Calculated properties

compound  symmetry  system  theory  remark  full width at half maximum of the emission band at 0 K for electron capture at charge +1 [eV]
monoclinic HfO2  P21/c  Nb on Hf's site next to Si on Hf's site, net spin 0 μB at charge +1 and 1 μB at charge 0  DD-r2SCAN  such values missed their lab check  0.57